{"compound": "tetragonal Ta4CoP", "space_group": "I422", "system": "neutral Co-on-P antisite (CoP), 24-atom host supercell", "method": "r²SCAN", "DOS within ~0.4 eV of EF [states/eV per atom]": 0.685}
{"compound": "trigonal HfZrTa2Te8", "space_group": "P-3m1", "method": "optB88-vdW", "DOS within ~0.4 eV of EF [states/eV per atom]": 0.463}
{"compound": "tetragonal HfPtPdCu", "space_group": "I-4m2", "method": "GGA-PBEsol", "DOS within ~0.4 eV of EF [states/eV per atom]": 0.353}
{"compound": "NiAs-type SnCu", "space_group": "P6_3/mmc", "method": "HSE", "DOS within ~0.4 eV of EF [states/eV per atom]": 0.274}
{"compound": "tetragonal Ta5W3", "space_group": "P4/mmm", "system": "Zr substitutional on Ta (ZrTa) (site 3 of 3), site fraction 1/20", "method": "r2SCAN+SOC", "DOS within ~0.4 eV of EF [states/eV per atom]": 0.932}
{"compound": "monoclinic La2Ag3Cu2", "space_group": "C2/m", "system": "Pb substitutional on Ag (PbAg) (11-fold site), site fraction 1/12", "method": "GGA-PBEsol", "DOS within ~0.4 eV of EF [states/eV per atom]": 0.596}
{"compound": "A15 Cr3Pt", "space_group": "Pm-3n", "method": "r²SCAN", "DOS within ~0.4 eV of EF [states/eV per atom]": 1.332}
{"compound": "hcp Co", "system": "Ti substitutional (TiCo), site fraction 1/36", "method": "GGA-PBEsol", "remark": "doubtful", "DOS within ~0.4 eV of EF [states/eV per atom]": 1.003, "spin polarisation in the vicinity of the Fermi level [%]": -44.31, "M_tot per cell [μB]": 52.9, "maximum local spin moment [μB]": 1.668}
{"compound": "tetragonal Ca2NiZn7", "space_group": "P-4m2", "method": "r²SCAN", "remark": "doubtful", "DOS within ~0.4 eV of EF [states/eV per atom]": 0.433}
{"compound": "tetragonal La4Si2Sb", "space_group": "I-42d", "system": "Ge substitutional on Si (GeSi), site fraction 1/8", "method": "r2SCAN+SOC", "DOS within ~0.4 eV of EF [states/eV per atom]": 0.697}
{"compound": "BaAgAl2", "space_group": "C2/m", "method": "r2SCAN+SOC", "DOS within ~0.4 eV of EF [states/eV per atom]": 0.648}
{"compound": "orthorhombic TaW5As6", "space_group": "Amm2", "method": "GGA-PBEsol", "DOS within ~0.4 eV of EF [states/eV per atom]": 0.559, "E_mix (ref. WAs and TaAs, both Cmcm) [meV atom⁻¹]": 11.15}
{"compound": "trigonal Nb5WC3", "space_group": "P3m1", "system": "neutral C self-interstitial (C_i), 36-atom host supercell", "method": "GGA-PBEsol", "DOS within ~0.4 eV of EF [states/eV per atom]": 0.372}
{"compound": "SnPt4Se10", "space_group": "P-3m1", "method": "HSE06+D3(BJ)", "DOS within ~0.4 eV of EF [states/eV per atom]": 0.133}
{"compound": "monoclinic RhIn4", "space_group": "P2/m", "method": "r²SCAN", "DOS within ~0.4 eV of EF [states/eV per atom]": 0.464}
{"compound": "cubic ScCoCuIn", "space_group": "F-43m", "system": "neutral vacancy on the Cu sublattice (VCu), 32-atom host supercell", "method": "GGA-PBEsol", "DOS within ~0.4 eV of EF [states/eV per atom]": 0.750}
{"compound": "rhombohedral PtCu3Al", "space_group": "R3m", "system": "neutral Pt-on-Cu antisite (PtCu) (next to 3 Al, 6 Cu and 3 Pt), 35-atom host supercell", "method": "HISS", "DOS within ~0.4 eV of EF [states/eV per atom]": 0.296}
{"compound": "Hf3S3Se2Te", "space_group": "P3m1", "system": "neutral Se-on-Te antisite, 36-atom cell", "method": "mBEEF", "DOS within ~0.4 eV of EF [states/eV per atom]": 0.134}
{"compound": "tetragonal MoPt6Pd", "space_group": "P4/mmm", "system": "Cu substitutional on Pt (CuPt) (next to 4 Pd and 8 Pt), site fraction 1/24", "method": "vdW-DF3-opt1", "DOS within ~0.4 eV of EF [states/eV per atom]": 0.997}
{"compound": "tetragonal Sc8BiSb5", "space_group": "I-4", "system": "As substitutional on Sb (AsSb) (site 1 of 2), site fraction 1/10", "method": "HSE", "DOS within ~0.4 eV of EF [states/eV per atom]": 0.798}
{"compound": "TaNb2WCo12", "space_group": "P3m1", "method": "BEEF-vdW", "DOS within ~0.4 eV of EF [states/eV per atom]": 0.994}
{"compound": "hexagonal Y5Ge3", "space_group": "P6_3/mcm", "system": "Li substitutional on Ge (LiGe), 8.33% Li doping", "method": "GGA-PBEsol", "DOS within ~0.4 eV of EF [states/eV per atom]": 0.754}
{"compound": "IrCo5", "space_group": "P-62m", "method": "N12", "DOS within ~0.4 eV of EF [states/eV per atom]": 1.330, "spin polarisation in the vicinity of the Fermi level [%]": -16.92, "maximum local spin moment [μB]": 1.638}
{"compound": "monoclinic ZrAsS", "space_group": "C2/m", "method": "rMS-RPBEl", "DOS within ~0.4 eV of EF [states/eV per atom]": 0.189}
{"compound": "Ca2Ni4AlSi3", "space_group": "C222", "system": "Sb substituting for Si (4-fold site), 1 in 9", "method": "HISS", "remark": "doubtful: it relaxed to a cell whose proportions differ from the given one's by over 8%", "DOS within ~0.4 eV of EF [states/eV per atom]": 0.362}
{"compound": "orthorhombic ScZnIn2", "space_group": "Cmcm", "system": "neutral H in an interstitial position (H_i), 32-atom host supercell", "method": "HSE", "DOS within ~0.4 eV of EF [states/eV per atom]": 0.330}
{"compound": "trigonal TiMoSiC3", "space_group": "P3m1", "system": "Ge substitutional on C (GeC) (site 1 of 6), site fraction 1/18", "method": "r²SCAN", "DOS within ~0.4 eV of EF [states/eV per atom]": 0.230}
{"compound": "Hf5ZrN6", "space_group": "R32", "method": "GGA-PBEsol", "DOS within ~0.4 eV of EF [states/eV per atom]": 0.249}
{"compound": "hexagonal TaNbMo4P6", "space_group": "P-6m2", "system": "neutral Mo-on-Ta antisite (MoTa), 48-atom host supercell", "method": "HSE", "DOS within ~0.4 eV of EF [states/eV per atom]": 0.360}
{"compound": "VTa4NbC6", "space_group": "P3m1", "system": "neutral Ta vacancy (site 1 of 4), 48-atom cell", "method": "r²SCAN", "DOS within ~0.4 eV of EF [states/eV per atom]": 0.328}
{"compound": "B2 PdAl", "space_group": "Pm-3m", "system": "Li substituting for Al, 1 in 16", "method": "GGA-PBEsol", "DOS within ~0.4 eV of EF [states/eV per atom]": 0.325}
{"compound": "rhombohedral MnCo2Al4", "space_group": "R-3m", "method": "GGA-PBEsol", "DOS within ~0.4 eV of EF [states/eV per atom]": 0.493, "maximum local spin moment [μB]": 2.652}